r2SCAN on r2SCAN+rVV10 geometries predicts that a surface Rh atom (bonded to 9 Rh, and to C of the adsorbate; 0.1 Å above the adsorbate-free surface's top heavy atom) beside intact adsorbed acetone on bare Rh(111) (coverage 1.01 per nm²) has a ground-state q_Bader(Rh) of 0.05 e and a final-state Bader charge of Rh, including the core-hole charge of -0.08 e.